Computed values

Within PBEsol, Ti3Mo (space group Immm) is found to have a modulus of rigidity of 53 GPa and a Young modulus of 140 GPa.